VSn (P213, No. 198) was studied in r²SCAN, where its density of states within about 0.2 eV of the Fermi level equals 0.646 states/eV per atom, its shear modulus (Hill average) equals 23.23 GPa, its Young's modulus (Hill average) equals 65.83 GPa, its elastic constant C11 equals 195.3 GPa, its elastic constant C12 equals 100.9 GPa and its elastic constant C44 equals 13.83 GPa. Within HSE, K2SI3Br3 (Fmm2, No. 42) (+1.6% biaxial strain in the (001) plane) is found to have a mean electron mass of 0.32 m_e. Within BEEF-vdW, Y4PdAu2Zn (R-3m) is found to have an energy of formation of -0.73 eV/atom. Within GGA-PBEsol, Sb6AlN3As4 (R3m, No. 160) is found to have a density of 6.319 g/cm³, a mean distance to the nearest neighbour of 2.450 Å, a lattice constant a of 3.674 Å, a lattice constant c of 74.15 Å and a mean distance from the Sb site to its first shell of neighbours of 2.818 Å. Within HSE06+BSE, YAlCO (P63mc, No. 186) is found to have a reflectance at 589 nm of 25.11 % and a refractive index at 589 nm of 3.009. Sc6WO12 (R-3, No. 148) (-2% uniaxial strain along [1-100]) was studied in SCAN0, where its calculated band gap equals 5.74 eV. Within GGA-PBEsol, Ag12Bi3Sn (P4/mmm, No. 123) (remark: without LO-TO splitting) is found to have a top optical phonon of 144 cm-1. TiSSe (I212121, No. 24) (+2% uniaxial strain along [010], other dimensions held) was studied in r²SCAN, where its calculated band gap equals 1.33 eV.